We ran r2SCAN on HSE06 geometries on W on Hf's site next to interstitial O in HfZrO4 [Pc] (polar orthorhombic phase, Hf and Zr in alternate (001) planes, charge -1, spin 1/2, about C1 symmetry, nucleus: O with 1 W at 1.97 Å, 1 Hf at 2.07 Å and 1 Zr at 2.28 Å, 1.97 Å from the atom with the most spin) and found that its quadrupole coupling eQVzz/h of ¹⁷O is -2.33 MHz and its net spin on the atom (in its Voronoi cell) is 0.042 electrons.